Computed values

Within LDA, Mg$_{5}$Au (10$\bar{1}$0) (No. 155) (7.7 Å film) is found to have a DOS near E$_{F}$ (about ±0.2 eV) of 0.487 states/eV per atom.
Within PBEsol, a sheet of PbS is found to have an electron effective mass m* of 0.15 m_e.
Neutral V$_\text{Al}$ (4-fold site) in Ba$_{5}$Al$_{5}$Pb (No. 187) (33-atom cell, from the pure elements) was studied in MS2 (remark: doubtful: it includes the strain energy of another functional's geometry), where its formation enthalpy equals 1.55 eV.
TiZrC$_{2}$ (110) (No. 123) (15.9 Å film) was studied in r2SCAN+D3(BJ)-ATM, where its WF equals 4.11 eV.